First-principles data

Compound  Symmetry  Method  Result  experimental value
In2MgF4  No. 44  DFT (r2SCAN)  ρ_calc 4.51 g cm⁻³; cohesive energy Ec 4.05 eV/atom  -
chalcopyrite MnSiP2  -  r2SCAN+rVV10  ρ_calc 3.10 g cm⁻³; decomposition energy (negative if stable) 2 meV atom⁻¹; cohesive energy Ec 4.22 eV/atom  -
SnRu2Pa2  No. 141  DFT (r2SCAN)  ρ_calc 11.97 g cm⁻³; decomposition energy (negative if stable) -30 meV atom⁻¹; cohesive energy Ec 6.35 eV/atom; total DOS at the Fermi energy 0.78 per eV per atom  -
inverse spinel Mn2NiO4  No. 74  r2SCAN+U  ρ_calc 5.21 g cm⁻³  -
ReMn2B6  Cmcm  DFT (PBE)  ρ_calc 8.07 g cm⁻³; decomposition energy (negative if stable) 29 meV atom⁻¹; cohesive energy Ec 6.27 eV/atom; total DOS at the Fermi energy 0.25 per eV per atom  -
VBr5  No. 12  r2SCAN+D4  ρ_calc 4.34 g cm⁻³; decomposition energy (negative if stable) 35 meV atom⁻¹  -
Tl2SiF6  No. 225  r2SCAN+rVV10  ρ_calc 6.32 g cm⁻³; decomposition energy (negative if stable) 8 meV atom⁻¹; cohesive energy Ec 4.54 eV/atom  density = 5.72 g/cm³
Cd2CoO4  Imma  r2SCAN+U  ρ_calc 6.69 g cm⁻³; decomposition energy (negative if stable) 133 meV atom⁻¹  -
Bi4Cu3La3  No. 220  r2SCAN+rVV10  ρ_calc 9.52 g cm⁻³; decomposition energy (negative if stable) 5 meV atom⁻¹; cohesive energy Ec 4.31 eV/atom  -
Na2Tl4C3O9  No. 8  DFT (r2SCAN)  ρ_calc 5.80 g cm⁻³  -
Be12C3N4  No. 146  DFT (r2SCAN)  ρ_calc 2.57 g cm⁻³; decomposition energy (negative if stable) 95 meV atom⁻¹; cohesive energy Ec 5.29 eV/atom  -
Cu3Mo2O10H2  No. 2  DFT (r2SCAN)  ρ_calc 4.36 g cm⁻³; decomposition energy (negative if stable) -4 meV atom⁻¹; cohesive energy Ec 4.74 eV/atom  Cu3Mo2O10H2 (lindgrenite, P21/c): density = 4.26 g/cm³ (single crystal, measured specific gravity)